Computed values

compound & symmetry & system & theory & remark & transition-state (TS) energy for N$_2$ splitting at the r2SCAN level [eV] \\
\hline
Ti$_6$PtZn(100) & Pm$\bar{3}$ & - & r²SCAN & on the Ti2Zn side of (100), next to Ti, at a higher saddle than the lowest, with the bond at 1.21 Å & -1.301 \\
Ca$_7$Pb$_3$O$_2$(010) & Cmmm & - & r²SCAN & on (010), next to Ca and Pb, at a higher saddle than the lowest, with the bond at 1.22 Å & 1.231 \\
Er$_2$Ni$_2$Al(001) & Immm & - & r²SCAN & on (001), next to Al, Er and Ni, at a higher saddle than the lowest, with the bond at 1.40 Å & 0.137 \\
Sr$_4$AuZn$_3$(104) & P4/mmm & - & r²SCAN & on (104), next to Sr and Zn, at a higher saddle than the lowest, with the bond at 1.16 Å & 0.112 \\
Sc4PtGe3 & Pmm2 & (001) surface & r²SCAN & on the first side of (001), next to Ge and Sc, at a higher saddle than the lowest, with the bond at 1.89 Å & 0.968 \\
Hf$_4$SiN$_3$(10$\bar{1}$0) & P6$_3$/mmc & - & r²SCAN & on (10−10), next to Hf and Si, at a higher saddle than the lowest, with the bond at 1.25 Å & 1.092 \\